Simulation summary

When Al2TaNbO8 (aluminum tantalum niobium oxide) in Imm2 is calculated with HSE06, the mean atomic volume is 10 Å³ per atom.
When ScSnTe3 (scandium tin telluride) in P-31m is calculated with r2SCAN+D3(BJ), the theoretical band gap is 0.5 eV.
We ran PET-OMat-S (machine-learned potential) on AlB2N3 in I-4m2 (-0.5% biaxial strain in the (001) plane) and found that its strain energy is 0.702 meV/atom and its average of the two in-plane principal stresses (tension taken as positive) is -3.068 GPa.
When CdZn2BeSeTe3 in Pm (at 2 GPa) is calculated with MACE-MPA-0 (machine-learned potential), the mean atomic volume is 27 Å³ per atom.
When MgLa2Y in P4/mmm is calculated with HSE06, the mean atomic volume is 34 Å³ per atom.
When Ca3IrC4 (calcium iridium carbide) in C2/m is calculated with PBEsol, the mean atomic volume is 16 Å³ per atom.
We ran SevenNet-0 (machine-learned potential) on Mn3Pd2PtNi6 in C2/m and found that its mean atomic volume is 13 Å³ per atom.
We ran HISS on NaZnCl3 in R-3 and found that its conduction-band effective mass is 0.40 m0.
When MgCd2Zn2Se5 (magnesium cadmium zinc selenide) in Imm2 is calculated with r²SCAN, the lowest zone-center optical phonon frequency (negative if imaginary) is 37.01 cm-1, the directionally averaged lattice thermal conductivity κL at 300 K is 5.810 W m-1 K-1 and the isotropic average of the lattice thermal conductivity tensor at 300 K in the absence of isotopic disorder is 5.968 W m-1 K-1.
We ran HSE06+D3(BJ) on In2Sb2Te3SSe2 in Pm (remark: doubtful: the cell and its end members may not have kept one structure) and found that its alloy formation enthalpy from the P21/m parent compounds InSbS2Se and InSbTe2Se is 30.48 meV/atom.
When H2BiSbS4 in Cm is calculated with rVV10, the average Sb nearest-neighbor distance is 2.505 Å and the average Bi nearest-neighbor distance is 2.674 Å.
We ran HSE06 on FePdPt2 intermetallic in P4/mmm (+0.75% uniaxial strain along [110]) and found that its magnetic moment is 1.3 μB/atom.
We ran PBEsol+D3(BJ) on Zn3S2Te in P3m1 and found that its theoretical direct band gap is 0.369 eV.
When LaZrPd2 intermetallic in P4/mmm is calculated with MACE-MPA-0 (machine-learned potential), the lowest zone-center optical phonon frequency (negative if imaginary) is 48.65 cm-1.
We ran PBEsol on HfTiMoCo intermetallic in P4mm and found that its longitudinal sound velocity vl (polycrystalline) is 4.909 km/s, its S-wave velocity of the polycrystalline material is 2.324 km/s and its θD^el is 314.1 K.
When strontium stannate in Cmcm (+1.6% uniaxial strain along [100], other dimensions held) is calculated with r²SCAN (remark: without LO-TO splitting), the highest-frequency Γ mode without LO–TO splitting is 672 cm-1.
When LaSbO3 in R3m is calculated with r²SCAN, the formation energy is -2.6 eV atom⁻¹.
When Sn3WS6Te2 in P3m1 is calculated with MS0 (remark: doubtful: it includes the strain energy of another functional's geometry), the formation energy is -0.1 eV atom⁻¹.
We ran PET-MAD-S 1.6 (machine-learned potential) on AgIn2BiS2 (silver indium bismuth sulfide) in I-4m2 (remark: metallic, and in good metals electrons carry most of the heat; the lattice part leaves out scattering by electrons, so may be too high) and found that its lowest zone-center optical phonon frequency (negative if imaginary) is 29.22 cm-1, its directionally averaged lattice thermal conductivity κL at 300 K is 0.704 W m-1 K-1, its κ_lat ⊥ c at 300 K is 0.861 W m-1 K-1 and its isotropic average of the lattice thermal conductivity tensor at 300 K in the absence of isotopic disorder is 0.705 W m-1 K-1.
We ran PBEsol on Hf2SnSb3 (hafnium tin antimonide) in P-4m2 (+2.25% biaxial strain in the (100) plane, other dimensions held) and found that its density of states N(E) averaged over approximately EF ± 0.2 eV is 0.384 states/eV per atom, its strain energy is 15.73 meV/atom and its average of the two in-plane principal stresses (tension taken as positive) is 4.535 GPa.
When anti-NiAs-type niobium mononitride (-0.75% uniaxial strain along [1-100]) is calculated with r²SCAN, the average transverse strain is 0.183 %.
When magnesium pyroarsenate in C2/m (at 15 GPa) is calculated with HSE06+BSE, the binding energy of the first direct exciton is 0.913 eV, the lowest optically allowed excitonic transition energy is 5.293 eV and the BSE refractive index at 589 nm is 1.782.
We ran rMS-RPBEl on Cd2Zn2STe3 in C2 and found that its formation energy is -0.5 eV atom⁻¹.
We ran PBEsol on Ga2MgGeN4 in I-42m and found that its formation energy is -0.6 eV atom⁻¹.